Calculated properties

Calculations on Co2PtNb4Se12 (C2/m) with r2SCAN+rVV10 yield a DOS(E_F) of 0.15 per eV per atom.
Calculations on Fe5Ni3 (Fmmm) with r²SCAN yield a DOS(E_F) of 0.64 per eV per atom.
With r²SCAN, we obtain for LaAu4Ga2Al (R-3m) a DOS(E_F) of 0.34 per eV per atom.
With r²SCAN, we obtain for Ru2ZnSi (Cmcm) a DOS(E_F) of 0.41 per eV per atom.